Calculated properties

NbRu₅Ge₄ in P4/mmm; r2SCAN; a: 3.004 Å; unit-cell edge length c: 15.52 Å; mass per unit volume: 10.54 g/cm^3; mean nearest-neighbour (NN) spacing: 2.598 Å
Au₂Ag₂Ga in P4/mbm, -3% [110] uniaxial strain; r2SCAN (remark: doubtful: two programs disagree under PBEsol); a: 6.649 Å; unit-cell edge length c: 4.190 Å; distance from Au to its farthest first-shell neighbor: 2.917 Å